Task: estimate the optB88-vdW//rev-vdW-DF2 result for the reaction Co(CO)3(NO)* → Co(CO)3* + NO* on Al/Co-terminated CoAl(110) precovered with 2.2 CH3CH(CH2)CH3 per nm² (0.91 nm² cell) (remark: the same calculation in rev-vdW-DF2 missed its lab check on clean surfaces' barriers; the layer rearranges into a higher form than its reference, and a lower one may exist; the barrier may be far too high, as the top wasn't joined to the reactant; no saddle, as the path falls straight to the products).
Answer: E_a,app along the proposed path (gas-phase reactant as reference) -2.58 eV

Q: What does r2SCAN+rVV10//rev-vdW-DF2 give for Al(CH3)2(Cp)* → Al(CH3)(Cp)* + CH3* on the Al/Ru-terminated RuAl(110) surface (remark: the same calculation in rev-vdW-DF2 missed its lab check; no saddle was found on the path; the slab's lower magnetic state isn't used)?
A: The E_a,app along the proposed path (gas-phase reactant as reference) is -3.34 eV.

Task: estimate the RPBE//rev-vdW-DF2 result for the reaction SiH2(CH3)2* → SiH(CH3)2* + H* on Pt(111) (remark: it probably has a faster way to split; no saddle was found on the path; a reactant or product has no intact minimum).
Answer: E_a,app along the proposed path (gas-phase reactant as reference) 0.26 eV

Task: estimate the r2SCAN+rVV10//rev-vdW-DF2 result for the reaction Cu(hfac)(vtms)* → Cu(vtms)* + hfac* on Al-terminated θ-CuAl2(001) precovered with 5.5 C2H5 per nm² (1.83 nm² cell, hfac: hexafluoroacetylacetonate, vtms: vinyltrimethylsilane, SiC5H12) (remark: the same calculation in rev-vdW-DF2 missed its lab check on clean surfaces' barriers; the surface itself rearranges; the layer rearranges into a higher form than its reference, and a lower one may exist; any barrier to entering the layer is left out; no saddle was found on the path).
Answer: E_a,app along the proposed path (gas-phase reactant as reference) -0.26 eV

Q: What does rev-vdW-DF2 give for the surface reaction Si2H6(a) → SiH3SiH2(a) + H(a) on the Si termination of TiSi(210) (unit cell axes b < c < a) (remark: this method missed its lab check; the barrier may be far too high, as the path may not begin at the reactant's lowest pose; no saddle, as the path falls straight to the products)?
A: The E_a,app along the proposed path (gas-phase reactant as reference) is -1.61 eV.